With optPBE-vdW, we obtain for the neutral H interstitial in MgZn2SeTe2 (P3m1) (calculated in a cell of 24 atoms) (remark: doubtful) a net spin moment of the cell of 0.221 μB and a largest spin moment on one atom of 0.032 μB.
Calculations on Ta substituting for Hf (next to 6 Se) in Hf2SnSe4Te2 (P3m1) (1 in 8) with r²SCAN+D3(BJ) yield a lattice constant a of 3.828 Å, a lattice constant c of 19.34 Å, a mean distance from the doped site to its 6 nearest neighbours of 2.636 Å and a change in volume per atom of -1.220 %.
With PET-MAD-S 1.6 (machine-learned potential), we obtain for Y5ScRh3Pd3 (Imm2) a bulk modulus of 94 GPa.
With DFT (PBEsol), we obtain for a neutral Rh vacancy in MgRh2Ga4 (P4_2/mnm) (calculated in a cell of 28 atoms) a density of states within about 0.4 eV of the Fermi level of 0.379 states/eV per atom.
Calculations on YAgAl4Ge2(11-20) surface (R-3m) (6.3 Å thin film) with DFT (PBEsol) yield a density of states within about 0.2 eV of the Fermi level of 0.325 states/eV per atom.
With HISS, we obtain for CoNi2Au6Ga6 (R3) a computed band gap of 0.0 eV.
Calculations on the (001) surface of NaCrF6 (Fm-3m) (12.2 Å film) with DFT-LDA (remark: doubtful) yield a work function of 7.6 eV.
With HSE06 hybrid DFT, we obtain for a neutral Pt-on-Te antisite in Pt2S2SeTe (P2/m) (24-atom cell) a density of states within about 0.4 eV of the Fermi level of 0.056 states/eV per atom.
Calculations on Mg3Y3Hg3TlIn2 (Imm2) with DFT (PBEsol) yield a density of 8.262 g/cm³, a mean distance to the nearest neighbour of 3.083 Å, a lattice constant a of 5.069 Å, a lattice constant b of 15.17 Å, a lattice constant c of 7.187 Å and a mean distance from Tl to its 8 nearest neighbours of 3.102 Å.
With HISS, we obtain for Rb2CuTaSe4(010) surface (Fddd) (13.8 Å thin film) a computed smallest direct gap of 2.825 eV.
With PET-MAD-S 1.6 (machine-learned potential), we obtain for a neutral C vacancy (site 1 of 3) in Hf4TaC5 (R-3m) (30-atom cell, from the pure elements) a formation energy of 1.5 eV.
With DFT (PBEsol), we obtain for SrInSnH (P3m1) a shear modulus (Hill average) of 27.67 GPa, a Young's modulus (Hill average) of 67.51 GPa, an elastic constant C11 of 101.1 GPa, an elastic constant C12 of 32.39 GPa, an elastic constant C13 of 19.75 GPa and an elastic constant C33 of 46.42 GPa.